First-principles data

Q: What does r²SCAN + T-matrix and Boltzmann transport give for Sc_C in cubic diamond (C) (charge +1, no free-carrier scattering) (remark: this method missed its lab check on dopants that give free carriers; rough, as it's largely extrapolated to long waves; rough, as its electronic state depends on the k-points)?
A: The lattice thermal conductivity at 300 K (1e21 defects/cm³) is 138 W/(m K).

Task: estimate the r²SCAN + T-matrix and Boltzmann transport result for N on O's site in alpha-Ga2O3 (space group R-3c) (charge -1, no free-carrier scattering, 1e20 defects/cm³, averaged over directions) (remark: this method missed its lab check on dopants that give free carriers).
Answer: lattice thermal conductivity at 300 K (with only the defect's mass change) 16.3 W/(m K)

Task: estimate the r²SCAN + T-matrix and Boltzmann transport result for Pt on Ga's site in zinc-blende GaAs (space group F-43m) (charge -1, no free-carrier scattering, 1e20 defects/cm³) (remark: this method missed its lab check on dopants that give free carriers; the defect's scattering is probably a little low; rough, as its electronic state depends on the k-points; sensitive to a small gap between the defect's levels).
Answer: lattice thermal conductivity at 300 K (free paths limited by boundaries to 20 nm) 5.05 W/(m K), lattice thermal conductivity at 300 K (free paths limited by boundaries to 100 nm) 8.76 W/(m K) and lattice thermal conductivity at 300 K (free paths limited by boundaries to 1000 nm) 13.0 W/(m K)

Task: estimate the r²SCAN + T-matrix and Boltzmann transport result for Y_Ge in tetragonal GeO₂ (charge -1, no free-carrier scattering, 1e20 defects/cm³, averaged over directions) (remark: this method missed its lab check on dopants that give free carriers; the defect's scattering is probably a little low; rough, as an atom is too loosely held to be harmonic).
Answer: lattice thermal conductivity at 300 K (free paths limited by boundaries to 20 nm) 12.7 W/(m K), lattice thermal conductivity at 300 K (free paths limited by boundaries to 100 nm) 21.6 W/(m K) and lattice thermal conductivity at 300 K (free paths limited by boundaries to 1000 nm) 32.4 W/(m K)

Task: estimate the r²SCAN + T-matrix and Boltzmann transport result for Ge_C in 3C-CSi (space group F4̄3m, no. 216) (neutral, 1e20 defects/cm³) (remark: this method missed its lab check; may not be converged in the phonon mesh).
Answer: lattice thermal conductivity at 300 K (with only the defect's mass change) 239 W/(m K) and lattice thermal conductivity at 300 K (with only the defect's force-constant change) 342 W/(m K)

Task: estimate the r²SCAN + T-matrix and Boltzmann transport result for La_Al in cubic AlAs (neutral) (remark: this method missed its lab check).
Answer: lattice thermal conductivity at 300 K (1e17 defects/cm³) 99.6 W/(m K), lattice thermal conductivity at 300 K (1e18 defects/cm³) 93.9 W/(m K), lattice thermal conductivity at 300 K (1e19 defects/cm³) 68.2 W/(m K), lattice thermal conductivity at 300 K (1e20 defects/cm³) 25.9 W/(m K) and lattice thermal conductivity at 300 K (1e21 defects/cm³) 6.97 W/(m K)

Task: estimate the HSE06 (partly with r²SCAN force constants) + T-matrix and Boltzmann transport result for interstitial Si in wurtzite AlN (space group P63mc) (charge +2, no free-carrier scattering, 1e20 defects/cm³, averaged over directions) (remark: the same calculation in r2SCAN missed its lab check on dopants that give free carriers; the defect's scattering is probably a little low; rough, as a distortion around the defect is nearly unstable).
Answer: lattice thermal conductivity at 300 K (with only the defect's force-constant change, as if it had no mass) 116 W/(m K)

Q: What does HSE06 (partly with r²SCAN force constants) + T-matrix and Boltzmann transport give for Ta_Si in c-Si (neutral, 1 unpaired electron) (remark: the same calculation in r2SCAN missed its lab check; leaves out scattering by the defect's spin or reorientation; rough, as it's largely extrapolated to long waves; rough, as its electronic state depends on the k-points)?
A: The lattice thermal conductivity at 300 K (1e21 defects/cm³) is 15.3 W/(m K).

Q: What does r²SCAN + T-matrix and Boltzmann transport give for Mg_Si in zinc blende GeSi (ordered model, charge -2, no free-carrier scattering) (remark: this method missed its lab check on dopants that give free carriers; the change in the bonds probably reaches beyond the atoms calculated; the real, disordered material conducts heat much less well)?
A: The lattice thermal conductivity at 300 K (1e17 defects/cm³) is 127 W/(m K), the lattice thermal conductivity at 300 K (1e18 defects/cm³) is 123 W/(m K), the lattice thermal conductivity at 300 K (1e19 defects/cm³) is 97.6 W/(m K), the lattice thermal conductivity at 300 K (1e20 defects/cm³) is 49.7 W/(m K) and the lattice thermal conductivity at 300 K (1e21 defects/cm³) is 18.2 W/(m K).

Task: estimate the HSE06 (partly with r²SCAN force constants) + T-matrix and Boltzmann transport result for Ga on Si's site in beta-Si3N4 (space group P63/m) (charge -1, no free-carrier scattering, 1e20 defects/cm³, averaged over directions) (remark: the same calculation in r2SCAN missed its lab check on dopants that give free carriers; the defect's scattering is probably a little low; this method makes the pure crystal's conductivity far too high).
Answer: lattice thermal conductivity at 300 K (free paths limited by boundaries to 20 nm) 18.0 W/(m K), lattice thermal conductivity at 300 K (free paths limited by boundaries to 100 nm) 34.0 W/(m K) and lattice thermal conductivity at 300 K (free paths limited by boundaries to 1000 nm) 59.0 W/(m K)

Q: What does r²SCAN + T-matrix and Boltzmann transport give for Cuᵢ in zinc blende AlP (charge +1, no free-carrier scattering, 1e20 defects/cm³) (remark: this method missed its lab check on dopants that give free carriers; the defect's scattering is probably a little low)?
A: The lattice thermal conductivity at 300 K (with only the defect's force-constant change, as if it had no mass) is 85.1 W/(m K).

Task: estimate the HSE06 (partly with r²SCAN force constants) + T-matrix and Boltzmann transport result for Liᵢ in cubic AsB (charge +1, no free-carrier scattering, 1e20 defects/cm³) (remark: the same calculation in r2SCAN missed its lab check on dopants that give free carriers).
Answer: lattice thermal conductivity at 300 K (free paths limited by boundaries to 20 nm) 22.1 W/(m K), lattice thermal conductivity at 300 K (free paths limited by boundaries to 100 nm) 74.5 W/(m K) and lattice thermal conductivity at 300 K (free paths limited by boundaries to 1000 nm) 208 W/(m K)

Q: What does PBEsol (partly with r²SCAN force constants) + T-matrix and Boltzmann transport give for Bi_Mg in MgO (space group Fm3̄m, no. 225) (charge +1, no free-carrier scattering, 1e20 defects/cm³) (remark: the same calculation in r2SCAN missed its lab check on dopants that give free carriers; the defect's scattering is probably a little low)?
A: The lattice thermal conductivity at 300 K (with only the defect's force-constant change) is 39.7 W/(m K).

Q: What does PBEsol (partly with r²SCAN force constants) + T-matrix and Boltzmann transport give for Liᵢ in corundum (Al₂O₃) (charge +1, no free-carrier scattering, 1e20 defects/cm³, averaged over directions) (remark: the same calculation in r2SCAN missed its lab check on dopants that give free carriers; the defect's scattering is probably a little low)?
A: The lattice thermal conductivity at 300 K (free paths limited by boundaries to 20 nm) is 11.6 W/(m K), the lattice thermal conductivity at 300 K (free paths limited by boundaries to 100 nm) is 19.3 W/(m K) and the lattice thermal conductivity at 300 K (free paths limited by boundaries to 1000 nm) is 28.5 W/(m K).

Task: estimate the r²SCAN + T-matrix and Boltzmann transport result for Ir_Ga in hexagonal GaN (charge +2, no free-carrier scattering, 1e20 defects/cm³) (remark: this method missed its lab check on dopants that give free carriers; the defect's scattering is probably a little low).
Answer: lattice thermal conductivity at 300 K (perpendicular to c) 86.2 W/(m K) and lattice thermal conductivity at 300 K (along c) 82.1 W/(m K)

Q: What does PBEsol (partly with r²SCAN force constants) + T-matrix and Boltzmann transport give for Sb_Ga in zinc blende GaP (charge +2, no free-carrier scattering) (remark: the same calculation in r2SCAN missed its lab check on dopants that give free carriers; the defect's scattering is probably a little low)?
A: The lattice thermal conductivity at 300 K (1e17 defects/cm³) is 96.8 W/(m K), the lattice thermal conductivity at 300 K (1e18 defects/cm³) is 95.7 W/(m K), the lattice thermal conductivity at 300 K (1e19 defects/cm³) is 86.3 W/(m K), the lattice thermal conductivity at 300 K (1e20 defects/cm³) is 53.6 W/(m K) and the lattice thermal conductivity at 300 K (1e21 defects/cm³) is 22.6 W/(m K).